DFT results

Q: What does GW (G₀W₀@HSE06) give for CaAg2S2 (P-3m1)?
A: The strong-absorption edge at α = 10 × 10⁴ cm⁻¹ is 3.611 eV, the 589 nm reflectivity is 20.83 %, the index of refraction at 589 nm is 2.679, the extinction coefficient κ (λ = 589 nm) is 0.028, the index of refraction at 193 nm is 2.630 and the extinction coefficient κ (λ = 193 nm) is 1.534.

Task: estimate the r2SCAN+D3(BJ) result for InAl5P2As4 (P3m1) (-1.5% (0001) biaxial strain, out-of-plane dimension fixed).
Answer: strong-absorption edge at α = 10 × 10⁴ cm⁻¹ 3.127 eV, 589 nm reflectivity 27.99 %, index of refraction at 589 nm 3.246, extinction coefficient κ (λ = 589 nm) 0.056, index of refraction at 193 nm 1.581 and extinction coefficient κ (λ = 193 nm) 2.867

Q: What does r2SCAN give for Na2Li2TiS2O2 (C2/m) (at 8 GPa)?
A: The strong-absorption edge at α = 10 × 10⁴ cm⁻¹ is 1.949 eV, the 589 nm reflectivity is 25.45 %, the index of refraction at 589 nm is 2.818, the extinction coefficient κ (λ = 589 nm) is 0.737, the index of refraction at 193 nm is 2.049 and the extinction coefficient κ (λ = 193 nm) is 1.215.

Task: estimate the r2SCAN-L result for LiCu3ZrTe4 (P-43m) (under +3.6% shear between [001] and [110]).
Answer: strong-absorption edge at α = 10 × 10⁴ cm⁻¹ 2.104 eV, 589 nm reflectivity 37.36 %, index of refraction at 589 nm 4.088, extinction coefficient κ (λ = 589 nm) 0.467, index of refraction at 193 nm 2.040 and extinction coefficient κ (λ = 193 nm) 2.011

As measured, Ta2O5 (phase not stated) at ambient pressure has a refractive index of 2.24 (single crystal, at 514.5 nm).
Q: What does TM give for Ta2O5 (C2/m) (at 6 GPa)?
A: The strong-absorption edge at α = 10 × 10⁴ cm⁻¹ is 3.339 eV, the 589 nm reflectivity is 18.41 %, the index of refraction at 589 nm is 2.503, the extinction coefficient κ (λ = 589 nm) is 0.001, the index of refraction at 193 nm is 1.968 and the extinction coefficient κ (λ = 193 nm) is 1.227.

Q: What does HSE06+D3 give for LiYO2 (P4/nmm)?
A: The strong-absorption edge at α = 10 × 10⁴ cm⁻¹ is 6.672 eV, the 589 nm reflectivity is 8.703 %, the index of refraction at 589 nm is 1.837, the extinction coefficient κ (λ = 589 nm) is 0.000, the index of refraction at 193 nm is 2.187 and the extinction coefficient κ (λ = 193 nm) is 0.124.

Task: estimate the r2SCAN result for Li2HfSSe2 (C2/m).
Answer: strong-absorption edge at α = 10 × 10⁴ cm⁻¹ 2.417 eV, 589 nm reflectivity 25.99 %, index of refraction at 589 nm 3.064, extinction coefficient κ (λ = 589 nm) 0.204, index of refraction at 193 nm 2.097 and extinction coefficient κ (λ = 193 nm) 1.802

Task: estimate the PBE0 result for CuNbO3 (P21/c) (under biaxial strain of +1.6% in the (100) plane).
Answer: strong-absorption edge at α = 10 × 10⁴ cm⁻¹ 2.951 eV, 589 nm reflectivity 21.94 %, index of refraction at 589 nm 2.763, extinction coefficient κ (λ = 589 nm) 0.000, index of refraction at 193 nm 2.541 and extinction coefficient κ (λ = 193 nm) 0.543

Task: estimate the r2SCAN result for HfGeO4 (Cmmm).
Answer: strong-absorption edge at α = 10 × 10⁴ cm⁻¹ 5.626 eV, 589 nm reflectivity 12.58 %, index of refraction at 589 nm 2.099, extinction coefficient κ (λ = 589 nm) 0.000 and extinction coefficient κ (λ = 193 nm) 0.763

Q: What does HSE06 give for Na2LiAu3C6 (R32)?
A: The strong-absorption edge at α = 10 × 10⁴ cm⁻¹ is 3.469 eV, the index of refraction at 589 nm is 2.037, the index of refraction at 193 nm is 1.343 and the extinction coefficient κ (λ = 193 nm) is 1.164.

Experimentally, SrF2 (Fm-3m) has a refractive index of 1.442 (at 589 nm, 298 K).
Task: estimate the B3LYP result for Ni2In-type SrF2 (P63/mmc).
Answer: strong-absorption edge at α = 10 × 10⁴ cm⁻¹ 9.731 eV, 589 nm reflectivity 4.180 %, index of refraction at 589 nm 1.514, extinction coefficient κ (λ = 589 nm) 0.000, index of refraction at 193 nm 1.598 and extinction coefficient κ (λ = 193 nm) 0.000

Task: estimate the DD-PBE0 result for Mg4ZnCdS6 (C2).
Answer: strong-absorption edge at α = 10 × 10⁴ cm⁻¹ 4.423 eV, 589 nm reflectivity 18.28 %, index of refraction at 589 nm 2.494, extinction coefficient κ (λ = 589 nm) 0.000, index of refraction at 193 nm 3.186 and extinction coefficient κ (λ = 193 nm) 1.624

Q: What does HSE06 give for AgCNSe (Pnnm)?
A: The strong-absorption edge at α = 10 × 10⁴ cm⁻¹ is 4.564 eV, the 589 nm reflectivity is 9.969 %, the index of refraction at 589 nm is 1.923, the extinction coefficient κ (λ = 589 nm) is 0.000, the index of refraction at 193 nm is 2.036 and the extinction coefficient κ (λ = 193 nm) is 1.306.

Task: estimate the HSE06 result for Ti4Co3IrSb4 (P-43m).
Answer: strong-absorption edge at α = 10 × 10⁴ cm⁻¹ 2.429 eV, 589 nm reflectivity 42.14 %, index of refraction at 193 nm 2.043 and extinction coefficient κ (λ = 193 nm) 2.073

Experiment gives Sb2O3 (senarmontite, Fd-3m) a refractive index of 2.1 (at 589 nm).
Task: estimate the PBEsol result for Sb2O3 (R-3c).
Answer: strong-absorption edge at α = 10 × 10⁴ cm⁻¹ 2.720 eV, 589 nm reflectivity 25.18 %, index of refraction at 589 nm 3.015, extinction coefficient κ (λ = 589 nm) 0.000, index of refraction at 193 nm 2.148 and extinction coefficient κ (λ = 193 nm) 1.998

Task: estimate the GW (G₀W₀@PBEsol) result for AgSbS2 (Pnma) (at 3 GPa).
Answer: strong-absorption edge at α = 10 × 10⁴ cm⁻¹ 2.309 eV, 589 nm reflectivity 36.11 %, index of refraction at 589 nm 4.010, extinction coefficient κ (λ = 589 nm) 0.084, index of refraction at 193 nm 1.871 and extinction coefficient κ (λ = 193 nm) 1.837

Task: estimate the SCAN0 result for CsMg3ZnPAs2 (Pmm2) (under biaxial strain of -0.5% in the (010) plane).
Answer: strong-absorption edge at α = 10 × 10⁴ cm⁻¹ 3.704 eV, 589 nm reflectivity 20.84 %, index of refraction at 589 nm 2.680, extinction coefficient κ (λ = 589 nm) 0.000, index of refraction at 193 nm 1.995 and extinction coefficient κ (λ = 193 nm) 2.504

Q: What does r2SCAN give for Hf2ZrPbO8 (P-42m)?
A: The strong-absorption edge at α = 10 × 10⁴ cm⁻¹ is 3.259 eV, the 589 nm reflectivity is 17.32 %, the index of refraction at 589 nm is 2.425, the extinction coefficient κ (λ = 589 nm) is 0.000, the index of refraction at 193 nm is 2.655 and the extinction coefficient κ (λ = 193 nm) is 0.888.

Q: What does evGW0@PBEsol give for PbN3Cl (P21/m)?
A: The strong-absorption edge at α = 10 × 10⁴ cm⁻¹ is 4.298 eV, the 589 nm reflectivity is 15.38 %, the index of refraction at 589 nm is 2.290, the extinction coefficient κ (λ = 589 nm) is 0.000, the index of refraction at 193 nm is 2.173 and the extinction coefficient κ (λ = 193 nm) is 1.533.

Q: What does r2SCAN give for Mg5HgS4Se2 (P3m1)?
A: The strong-absorption edge at α = 10 × 10⁴ cm⁻¹ is 3.587 eV, the 589 nm reflectivity is 14.85 %, the index of refraction at 589 nm is 2.243, the extinction coefficient κ (λ = 589 nm) is 0.141, the index of refraction at 193 nm is 2.692 and the extinction coefficient κ (λ = 193 nm) is 1.610.

Task: estimate the HLE17 result for HfZrSi2C4 (P3m1) (+4.5% biaxial strain in the (0001) plane).
Answer: strong-absorption edge at α = 10 × 10⁴ cm⁻¹ 1.649 eV, 589 nm reflectivity 31.31 %, index of refraction at 589 nm 3.174, extinction coefficient κ (λ = 589 nm) 1.030, index of refraction at 193 nm 2.000 and extinction coefficient κ (λ = 193 nm) 2.222

Q: What does HSE06 give for SbGaO2Se (P4mm) (+0.75% biaxial strain in the (001) plane)?
A: The strong-absorption edge at α = 10 × 10⁴ cm⁻¹ is 2.999 eV, the 589 nm reflectivity is 24.32 %, the index of refraction at 589 nm is 2.946, the extinction coefficient κ (λ = 589 nm) is 0.000, the index of refraction at 193 nm is 1.991 and the extinction coefficient κ (λ = 193 nm) is 1.915.

Q: What does LDA give for HfSn2S4Se2 (P-3m1)?
A: The strong-absorption edge at α = 10 × 10⁴ cm⁻¹ is 1.865 eV, the 589 nm reflectivity is 35.83 %, the index of refraction at 589 nm is 3.818, the extinction coefficient κ (λ = 589 nm) is 0.766, the index of refraction at 193 nm is 1.768 and the extinction coefficient κ (λ = 193 nm) is 2.466.

Q: What does LAK give for In2Al5Sb6As (R3m)?
A: The strong-absorption edge at α = 10 × 10⁴ cm⁻¹ is 2.095 eV, the 589 nm reflectivity is 37.55 %, the index of refraction at 589 nm is 4.105, the extinction coefficient κ (λ = 589 nm) is 0.482, the index of refraction at 193 nm is 0.883 and the extinction coefficient κ (λ = 193 nm) is 2.231.

Q: What does r2SCAN give for CsTaF6 (R-3m) (at the lattice parameters of RbTaF6)?
A: The strong-absorption edge at α = 10 × 10⁴ cm⁻¹ is 7.182 eV, the 589 nm reflectivity is 4.877 %, the index of refraction at 589 nm is 1.567, the extinction coefficient κ (λ = 589 nm) is 0.000, the index of refraction at 193 nm is 1.873 and the extinction coefficient κ (λ = 193 nm) is 0.000.

Q: What does B3LYP give for ilmenite-type ZnSnO3 (under +2.25% shear between [11-20] and [0001])?
A: The strong-absorption edge at α = 10 × 10⁴ cm⁻¹ is 4.776 eV, the 589 nm reflectivity is 10.19 %, the index of refraction at 589 nm is 1.938, the extinction coefficient κ (λ = 589 nm) is 0.000, the index of refraction at 193 nm is 2.171 and the extinction coefficient κ (λ = 193 nm) is 0.384.

Task: estimate the rev-vdW-DF2 result for La2PbI2 (R-3m) (+0.5% biaxial strain in the (001) plane).
Answer: strong-absorption edge at α = 10 × 10⁴ cm⁻¹ 0.570 eV, 589 nm reflectivity 28.28 %, index of refraction at 589 nm 2.482, extinction coefficient κ (λ = 589 nm) 1.311, index of refraction at 193 nm 1.059 and extinction coefficient κ (λ = 193 nm) 1.812

Q: What does B1WC give for ordered SrHf0.5Ti0.5O3 (P4/mmm) (P = 2.5 GPa)?
A: The strong-absorption edge at α = 10 × 10⁴ cm⁻¹ is 4.509 eV, the 589 nm reflectivity is 13.08 %, the index of refraction at 589 nm is 2.133, the extinction coefficient κ (λ = 589 nm) is 0.000, the index of refraction at 193 nm is 2.000 and the extinction coefficient κ (λ = 193 nm) is 0.566.

Task: estimate the PBEsol result for LaBiO2Te (P21/m).
Answer: strong-absorption edge at α = 10 × 10⁴ cm⁻¹ 2.391 eV, 589 nm reflectivity 34.38 %, index of refraction at 589 nm 3.831, extinction coefficient κ (λ = 589 nm) 0.115, index of refraction at 193 nm 1.723 and extinction coefficient κ (λ = 193 nm) 1.813

Q: What does r2SCAN give for Fr4AuBr3 (Cmmm)?
A: The strong-absorption edge at α = 10 × 10⁴ cm⁻¹ is 3.730 eV, the 589 nm reflectivity is 8.607 %, the index of refraction at 589 nm is 1.830, the extinction coefficient κ (λ = 589 nm) is 0.000, the index of refraction at 193 nm is 1.786 and the extinction coefficient κ (λ = 193 nm) is 0.508.

Q: What does PBEsol give for chalcopyrite CuBSe2 (+1% (100) biaxial strain, out-of-plane dimension fixed)?
A: The strong-absorption edge at α = 10 × 10⁴ cm⁻¹ is 2.362 eV, the 589 nm reflectivity is 35.87 %, the index of refraction at 589 nm is 3.983, the extinction coefficient κ (λ = 589 nm) is 0.110, the index of refraction at 193 nm is 2.501 and the extinction coefficient κ (λ = 193 nm) is 2.153.

Q: What does DD-RSH-CAM give for O3-NaScO2 (R-3m) (under +2.25% shear between [0001] and [1-100])?
A: The strong-absorption edge at α = 10 × 10⁴ cm⁻¹ is 8.358 eV, the 589 nm reflectivity is 7.283 %, the index of refraction at 589 nm is 1.739, the extinction coefficient κ (λ = 589 nm) is 0.000, the index of refraction at 193 nm is 1.961 and the extinction coefficient κ (λ = 193 nm) is 0.000.